According to rev-vdW-DF2, one As atom filling a single Ta vacancy 4.2 Å beneath the Si-terminated (10-12) facet of TaSi2 (remark: this method missed its lab check on pure metals; metastable, as a structure with a displaced host atom lies lower) has a substitutional incorporation energy (As source: gaseous AsH3 minus 3/2 H2, Ta sink: crystalline Ta) of 3.34 eV. According to rev-vdW-DF2, a substitutional Ru impurity at a lattice site 1.8 Å beneath the (100) surface of Cu (remark: this method missed its lab check on pure metals) has a Ru-for-Cu substitution energy vs. solid ruthenium and copper of 1.05 eV and an E_segr from a like site at 5.4 Å depth to this site (negative if exothermic) of 0.08 eV. According to rev-vdW-DF2, Al in place of one N atom in the top plane of the N-terminated ε-TaN(10-11) surface (aluminum relaxes away from the ideal site) (remark: this method missed its lab check on pure metals; metastable, as the impurity lies lower away from the site) has a substitution energy (Al taken from solid Al, N returned to gaseous NH3 minus 3/2 H2) of 2.03 eV and an E_segr from a like site at 4.8 Å depth to this site (negative if exothermic) of -6.09 eV. At the RPBE on rescaled rev-vdW-DF2 geometries level, one oxygen atom incorporated substitutionally on the silicon sublattice of TiSi2 (C54 phase) 4.6 Å below the Si/Ti-terminated (131) surface (shortest axis a, longest axis c, oxygen relaxes out of the lattice site) (remark: the same calculation in rev-vdW-DF2 missed its lab check on pure metals) shows a substitution energy of O for Si (O referenced to gas-phase H2O minus H2, Si to solid Si) of 2.13 eV. According to BEEF-vdW on rescaled rev-vdW-DF2 geometries, one Al atom filling a single Ni vacancy 0.7 Å beneath the Si-terminated (111) facet of NiSi2 (remark: the same calculation in rev-vdW-DF2 missed its lab check on pure metals) has a formation energy of substitutional Al on the Ni site, referenced to solid Al and ferromagnetic solid Ni of 1.89 eV. At the BEEF-vdW on rescaled rev-vdW-DF2 geometries level, I-substituted RuAl(100) (Al-terminated, one Al → I, site depth 5.8 Å) (remark: the same calculation in rev-vdW-DF2 missed its lab check on pure metals) shows an I-for-Al substitutional energy with μ(I) = E(HI, gas) − ½E(H2, gas) and μ(Al) = E(solid Al) per atom of 3.35 eV. According to PBEsol on r²SCAN geometries, B_Ta in a-TaN (unweighted average over sites) (remark: not checked against measurements; a learned potential made the glass) has a ΔE_sub, reference: bulk B, bulk Ta of 1.85 eV. According to rev-vdW-DF2, Ru_Al in CuAl2(001) (θ phase, Al termination, depth 2.3 Å) (remark: this method missed its lab check on pure metals) has a Ru-for-Al substitution energy vs. solid ruthenium and aluminum of -0.04 eV and an E_segr from a like site at 4.7 Å depth to this site (negative if exothermic) of 0.05 eV. According to rev-vdW-DF2, one N atom filling a single Si vacancy 5.1 Å beneath the Si/Ti-terminated (0001) facet of Ti5Si3 (remark: this method missed its lab check on pure metals) has a substitutional incorporation energy (N source: gaseous NH3 minus 3/2 H2, Si sink: crystalline Si) of 1.64 eV. According to r²SCAN+rVV10 on rescaled rev-vdW-DF2 geometries, Mg substituting for one Ni atom at a depth of 0.2 Å in Al/Ni-terminated NiAl(110) (magnesium relaxes away from the ideal site) (remark: the same calculation in rev-vdW-DF2 missed its lab check on pure metals) has a formation energy of substitutional Mg on the Ni site, referenced to solid Mg and ferromagnetic solid Ni of 0.36 eV and an E_segr from a like site at 4.2 Å depth to this site (negative if exothermic) of -1.83 eV. According to RPBE on rescaled rev-vdW-DF2 geometries, bromine substituting for a single silicon atom 0.6 Å beneath the nickel-terminated (100) surface of delta-Ni2Si (lattice constants ordered b < a < c, bromine displaced from the site upon relaxation) (remark: the same calculation in rev-vdW-DF2 missed its lab check on pure metals; the clean slab may be magnetic) has a Br-for-Si substitutional energy with μ(Br) = E(HBr, gas) − ½E(H2, gas) and μ(Si) = E(solid Si) per atom of 0.67 eV. According to rev-vdW-DF2, the Ni/Si-terminated NiSi(010) slab with Cu substituted for one of its top-layer Si atoms (axes chosen so that b < a < c) (remark: this method missed its lab check on pure metals) has a Cu-for-Si substitution energy vs. solid copper and silicon of 0.93 eV and an E_segr from a like site at 5.0 Å depth to this site (negative if exothermic) of -0.32 eV. At the rev-vdW-DF2 level, Ti substituting for one Sc atom at a depth of 2.6 Å in Al/Sc-terminated Al3Sc(111) (remark: this method missed its lab check on pure metals) shows a Ti-for-Sc substitution energy vs. solid titanium and scandium of 0.28 eV and an E_segr from a like site at 4.9 Å depth to this site (negative if exothermic) of -0.05 eV. At the BEEF-vdW on rescaled rev-vdW-DF2 geometries level, a substitutional N impurity at a lattice site 3.1 Å beneath the (100) surface of W (nitrogen relaxes away from the ideal site) (remark: the same calculation in rev-vdW-DF2 missed its lab check on pure metals) shows a substitutional incorporation energy (N source: gaseous NH3 minus 3/2 H2, W sink: crystalline W) of 3.14 eV and an E_segr from a like site at 4.6 Å depth to this site (negative if exothermic) of -0.09 eV. At the r²SCAN+rVV10 on rescaled rev-vdW-DF2 geometries level, substitutional N at the Mo site 1.2 Å below the Si-terminated (10-11) surface of hexagonal MoSi2 (nitrogen relaxes away from the ideal site) (remark: the same calculation in rev-vdW-DF2 missed its lab check on pure metals) shows a substitutional incorporation energy (N source: gaseous NH3 minus 3/2 H2, Mo sink: crystalline Mo) of 1.83 eV and an E_segr from a like site at 4.6 Å depth to this site (negative if exothermic) of -2.89 eV. According to r²SCAN+rVV10 on rescaled rev-vdW-DF2 geometries, Sc in place of one Mo atom 2.1 Å below the Mo(110) surface (remark: the same calculation in rev-vdW-DF2 missed its lab check on pure metals) has a Sc-for-Mo substitution energy vs. solid scandium and molybdenum of -0.02 eV and an E_segr from a like site at 4.4 Å depth to this site (negative if exothermic) of 0.11 eV. According to r²SCAN+rVV10 on rescaled rev-vdW-DF2 geometries, B-substituted NbSi2(10-12) (Si-terminated, one Si → B, site depth 1.9 Å) (remark: the same calculation in rev-vdW-DF2 missed its lab check on pure metals) has a substitutional incorporation energy (B source: gaseous BH3 minus 3/2 H2, Si sink: crystalline Si) of 0.45 eV and an E_segr from a like site at 4.1 Å depth to this site (negative if exothermic) of -0.29 eV. According to RPBE on rescaled rev-vdW-DF2 geometries, Ta-substituted CoSi2(111) (Si-terminated, one Si → Ta, site depth 1.5 Å) (remark: the same calculation in rev-vdW-DF2 missed its lab check on pure metals; the thin clean slab is slightly more stable with its upper planes slid) has a Ta-for-Si substitution energy vs. solid tantalum and silicon of 0.50 eV and an E_segr from a like site at 6.1 Å depth to this site (negative if exothermic) of 0.01 eV. At the rev-vdW-DF2 level, a substitutional Zn impurity at a lattice site 0.7 Å beneath the (10-10) surface of Ru (remark: this method missed its lab check on pure metals) shows a Zn-for-Ru substitution energy vs. solid zinc and ruthenium of -0.48 eV and an E_segr from a like site at 4.6 Å depth to this site (negative if exothermic) of -0.99 eV. According to rev-vdW-DF2, one Cl atom filling a single Al vacancy 4.4 Å beneath the Al/Ir-terminated (110) facet of IrAl (remark: this method missed its lab check on pure metals) has a Cl-for-Al substitutional energy with μ(Cl) = E(HCl, gas) − ½E(H2, gas) and μ(Al) = E(solid Al) per atom of 6.91 eV. At the RPBE on rescaled rev-vdW-DF2 geometries level, Cu substituting for one Ni atom 1.7 Å beneath the (100) surface of ferromagnetic Ni (remark: the same calculation in rev-vdW-DF2 missed its lab check on pure metals) shows a formation energy of substitutional Cu on the Ni site, referenced to solid Cu and ferromagnetic solid Ni of 0.22 eV and an E_segr from a like site at 5.2 Å depth to this site (negative if exothermic) of 0.06 eV. According to RPBE on rescaled rev-vdW-DF2 geometries, P substituting for one Ti atom at a depth of 3.1 Å in Si/Ti-terminated TiSi(210) (axes b < c < a, P relaxes off the site) (remark: the same calculation in rev-vdW-DF2 missed its lab check on pure metals; metastable, as a structure with a displaced host atom lies lower) has a substitutional incorporation energy (P source: gaseous PH3 minus 3/2 H2, Ti sink: crystalline Ti) of 3.01 eV and an E_segr from a like site at 5.1 Å depth to this site (negative if exothermic) of -0.58 eV. According to r²SCAN+rVV10 on rescaled rev-vdW-DF2 geometries, Al-substituted ScSi(010) (Sc-terminated, one Sc → Al, site depth 4.8 Å) (axes c < a < b) (remark: the same calculation in rev-vdW-DF2 missed its lab check on pure metals; run without spin, though it may be magnetic) has an Al-for-Sc substitution energy vs. solid aluminum and scandium of 2.69 eV. According to BEEF-vdW on rescaled rev-vdW-DF2 geometries, Ta substituting for one Co atom at a depth of 2.1 Å in Al/Co-terminated CoAl(110) (remark: the same calculation in rev-vdW-DF2 missed its lab check on pure metals) has a formation energy of substitutional Ta on the Co site, referenced to solid Ta and ferromagnetic solid Co of 1.44 eV. At the BEEF-vdW on rescaled rev-vdW-DF2 geometries level, Ru-substituted Al3Ti(110) (Al-terminated, one Al → Ru, site depth 4.0 Å) (remark: the same calculation in rev-vdW-DF2 missed its lab check on pure metals) shows a Ru-for-Al substitution energy vs. solid ruthenium and aluminum of 0.73 eV. At the rev-vdW-DF2 level, a substitutional Al impurity at a lattice site 4.5 Å beneath the (111) surface of Pd (remark: this method missed its lab check on pure metals) shows an Al-for-Pd substitution energy vs. solid aluminum and palladium of -2.85 eV. According to r²SCAN+rVV10 on rescaled rev-vdW-DF2 geometries, Mg-substituted PtSi(011) (Si-terminated, one Si → Mg, site depth 3.1 Å) (axes chosen so that b < a < c) (remark: the same calculation in rev-vdW-DF2 missed its lab check on pure metals) has a Mg-for-Si substitution energy vs. solid magnesium and silicon of -0.65 eV and an E_segr from a like site at 5.1 Å depth to this site (negative if exothermic) of -0.11 eV. At the RPBE on rescaled rev-vdW-DF2 geometries level, As substituting for one Si atom at a depth of 3.0 Å in Co/Si-terminated CoSi(100) (remark: the same calculation in rev-vdW-DF2 missed its lab check on pure metals; the clean slab may be magnetic) shows a substitutional incorporation energy (As source: gaseous AsH3 minus 3/2 H2, Si sink: crystalline Si) of 1.00 eV. According to r²SCAN+rVV10 on rescaled rev-vdW-DF2 geometries, one O atom filling a single Ir vacancy 0.6 Å beneath the Si-terminated (011) facet of IrSi (lattice constants ordered b < a < c, oxygen displaced from the site upon relaxation) (remark: the same calculation in rev-vdW-DF2 missed its lab check on pure metals) has a substitution energy of O for Ir (O referenced to gas-phase H2O minus H2, Ir to solid Ir) of 0.63 eV and an E_segr from a like site at 3.5 Å depth to this site (negative if exothermic) of -1.33 eV. At the RPBE on rescaled rev-vdW-DF2 geometries level, Zn in place of one Ta atom 1.3 Å below the Al-terminated Al3Ta(110) surface (Zn relaxes off the site) (remark: the same calculation in rev-vdW-DF2 missed its lab check on pure metals) shows a Zn-for-Ta substitution energy vs. solid zinc and tantalum of 1.32 eV and an E_segr from a like site at 4.0 Å depth to this site (negative if exothermic) of -0.44 eV. At the rev-vdW-DF2 level, Hf in place of one Pt atom 4.6 Å below the Pt(111) surface (remark: this method missed its lab check on pure metals) shows a Hf-for-Pt substitution energy vs. solid hafnium and platinum of -4.62 eV. According to RPBE on rescaled rev-vdW-DF2 geometries, substitutional Mo at the W site 1.2 Å below the Si-terminated (112) surface of tetragonal WSi2 (remark: the same calculation in rev-vdW-DF2 missed its lab check on pure metals) has a Mo-for-W substitution energy vs. solid molybdenum and tungsten of -0.50 eV and an E_segr from a like site at 5.1 Å depth to this site (negative if exothermic) of -0.02 eV.